DFT results

With r2SCAN with a full core hole, we obtain for an O atom (neighbours Ga at 1.81 Å (which has 4 O), Zn at 1.96 Å (4 O), Zn at 1.96 Å (4 O); 2.81 Å from the defect) at an O vacancy (charge 0; the missing O was bonded to 1 In, 1 Ga and 2 Zn; nearest metals In at 1.7 Å, Ga at 1.7 Å, Zn at 2.4 Å, Zn at 2.8 Å and In at 3.6 Å) in amorphous InGaZnO4 (1 eV broadening, energy scale calibrated to ZnO's measured peak) (remark: such values missed their lab check; a learned potential made the glass) a photon energy of the 5th of 5 absorption maxima at the oxygen K edge of 544.9 eV.